At the transition-state theory on rev-vdW-DF2//r2SCAN+rVV10 level, the reaction Ge2H6(g) → GeH3* + GeH3* (dissociative adsorption; GeH3 goes to the Ge atom and GeH3 to the Si atom) at neighbouring atoms of two dimers in one row (bare Si and bare Ge) on otherwise hydrogen-covered silicon (001)-(2×1) surface (lateral cell area of 2.36 nm²) (remark: r2SCAN+rVV10 missed its lab check on barriers) shows a log10 of the rate constant of crossing the barrier in s⁻¹ (from the adsorbed state, 800 °C) of 9.6 and a log10 of the rate constant of crossing the barrier in s⁻¹ (from the adsorbed state, 1000 °C) of 10.0.

At the transition-state theory on RPBE//r2SCAN+rVV10 level, the etch step (*Si)2SiCl2 → the surface without it + SiCl2(g) (SiCl2 leaving; once the site has reacted with 1 HCl) on Si(111), with one Cl on each top Si atom (1.15 nm² cell) (remark: r2SCAN+rVV10 missed its lab check on barriers; includes the strain of a crowded layer; the products lie above the transition state) shows a log10 of the rate constant of crossing the barrier in s⁻¹ (25 °C) of -8.1, a log10 of the rate constant of crossing the barrier in s⁻¹ (250 °C) of 1.7 and a log10 of the rate constant of crossing the barrier in s⁻¹ (600 °C) of 6.9.

According to transition-state theory on ωB97M-V//r2SCAN+rVV10, the reaction O-H* + ZrCl4 → O-ZrCl3* + HCl (first ligand exchange) on hydroxylated (101) surface of α-cristobalite SiO<sub>2</sub>, 4.9 OH nm⁻², all single silanols (lateral cell area of 1.63 nm²) (remark: r2SCAN+rVV10 missed its lab check on barriers; a lower path may exist; the saddle may be that of another motion) has a log10 of the rate constant of crossing the barrier in s⁻¹ (from the adsorbed state, 100 °C) of 6.4, a log10 of the rate constant of crossing the barrier in s⁻¹ (from the adsorbed state, 200 °C) of 8.0, a log10 of the rate constant of crossing the barrier in s⁻¹ (from the adsorbed state, 300 °C) of 9.1 and a log10 of the rate constant of crossing the barrier in s⁻¹ (from the adsorbed state, 400 °C) of 9.8.